Q: What does r²SCAN give for Cu2TiO5 [P21/m]?
A: The net magnetic moment μ is 0.00 μ_B/atom.

Q: What does r²SCAN+rVV10 give for clinoferrosilite (ferrous metasilicate)?
A: The net magnetic moment μ is 0.00 μ_B/atom.

Task: estimate the HSE06+D3 result for orthorhombic BiPtTiO6 [P212121].
Answer: net magnetic moment μ 0.00 μ_B/atom

Q: What does r²SCAN give for K2Nb3SbO11 [P-1]?
A: The net magnetic moment μ is 0.00 μ_B/atom.

Task: estimate the r²SCAN+rVV10 result for trigonal La5Sb4P [P-3m1].
Answer: net magnetic moment μ 0.00 μ_B/atom

Q: What does r²SCAN give for Li2Mn3Ga2Te8 [P-4]?
A: The net magnetic moment μ is 0.87 μ_B/atom.

Task: estimate the r²SCAN result for triclinic Sc(AsF6)F2 [P-1].
Answer: net magnetic moment μ 0.00 μ_B/atom

Q: What does GGA-PBEsol give for triclinic CaCeEuYBi2Au2O12 [P1] (remark: the magnetic order is undecided)?
A: The net magnetic moment μ is 0.30 μ_B/atom.

Task: estimate the r²SCAN result for triclinic Ag2Zn2SiO5 [P1].
Answer: net magnetic moment μ 0.00 μ_B/atom

Q: What does r²SCAN+rVV10 give for tetragonal Au2Se [P4/nmm]?
A: The net magnetic moment μ is 0.00 μ_B/atom.

Q: What does r²SCAN give for I-copper tungsten sulfide?
A: The net magnetic moment μ is 0.00 μ_B/atom.

Q: What does r²SCAN give for cubic Hf3Ti4Fe16Sb [P-43m]?
A: The net magnetic moment μ is 1.23 μ_B/atom.